| compound | symmetry | theory | result | measured |
|---|---|---|---|---|
| cubic TiSrO3 | - | DFT (r2SCAN) | formation energy from the elements -3.5 eV per atom | formation enthalpy = -1672.4 kJ/mol (298 K) |
| triclinic AlInBaSi | No. 2 | DFT (r2SCAN) | crystal density 4.68 g/cc; cohesive energy Ec 3.60 eV per atom; DOS at EF 0.067 per eV per atom | - |